1. GeSb₃Se₆ in R3, no. 146: Meep, on r2SCAN 248 nm extinction ratio as a wire-grid polarizer 22.3 dB, wire-grid polarizer transmittance at 248 nm 47 %
2. As16Te3 in R-3m: Meep, on r2SCAN+rVV10 248 nm extinction ratio as a wire-grid polarizer 23.0 dB, wire-grid polarizer transmittance at 248 nm 50 %
3. ScPt6Sn in P4/mmm: Meep, on r2SCAN 248 nm extinction ratio as a wire-grid polarizer 27.1 dB, wire-grid polarizer transmittance at 248 nm 47 %
4. VCrO₄-III: Meep, on r2SCAN+U with the gap of HSE06 248 nm extinction ratio as a wire-grid polarizer 12.5 dB, wire-grid polarizer transmittance at 248 nm 64 %
5. La3Cu2Sn2 in Immm: Meep, on r2SCAN+rVV10 248 nm extinction ratio as a wire-grid polarizer 28.7 dB, wire-grid polarizer transmittance at 248 nm 46 %
6. ordered Cd₀.₅Zn₀.₅Se in Pna2₁, no. 33: Meep, on r2SCAN+rVV10 with the gap of HSE06 248 nm extinction ratio as a wire-grid polarizer 38.9 dB, wire-grid polarizer transmittance at 248 nm 36 %
7. V3Re in Fm-3m: Meep, on r2SCAN 248 nm extinction ratio as a wire-grid polarizer 32.0 dB, wire-grid polarizer transmittance at 248 nm 59 %
8. V₂Sc₄O₉ in P-3c1, no. 165: Meep, on r2SCAN+U with the gap of HSE06 248 nm extinction ratio as a wire-grid polarizer 3.8 dB, wire-grid polarizer transmittance at 248 nm 87 %
9. Pt₆Co₇ in R-3m, no. 166: Meep, on r2SCAN 248 nm extinction ratio as a wire-grid polarizer 22.1 dB, wire-grid polarizer transmittance at 248 nm 48 %
10. perovskite UBaO₃ in Pnma, no. 62: Meep, on r2SCAN with the gap of HSE06 248 nm extinction ratio as a wire-grid polarizer 3.8 dB, wire-grid polarizer transmittance at 248 nm 84 %
11. InZnTi₂ in P4/mmm, no. 123, gap: HSE06, wavelength: 248, period: 100, width: 30, height: 150: Meep, on PBEsol 248 nm extinction ratio as a wire-grid polarizer 33.8 dB, wire-grid polarizer transmittance at 248 nm 46 %
12. CuMgInTe3 in C2221: Meep, on r2SCAN with the gap of HSE06 248 nm extinction ratio as a wire-grid polarizer 45.7 dB, wire-grid polarizer transmittance at 248 nm 41 %